DFT results

trigonal CuAg in P3m1 (-0.75% biaxial strain in the (11-20) plane) was studied in PET-OMAD-S (machine-learned potential), where its strain energy per atom equals 0.845 meV/atom and its avg. in-plane stress (+ = tension) equals -1.246 GPa.

Within WC, YAlN2 in C2/m is found to have a mh* (harmonic average over directions) of 0.936 m0.

Within DFT (PBE), rhombohedral AgCo3Nb2 in R-3m (-1% uniaxial strain along [1-100]) is found to have a lattice parameter along the a axis of 4.823 Å, a c of 12.63 Å, a mass density of 9.152 g/cm^3, an average nearest-neighbor distance of 2.561 Å, a distance from niobium to the closest atom in its first coordination shell of 2.804 Å and a distance from niobium to the furthest atom in its first coordination sphere of 3.102 Å.

AgCrSeTe in R3m (-1.5% biaxial strain in the (0001) plane) was studied in MS2, where its magnetic moment equals 0.75 μB per atom.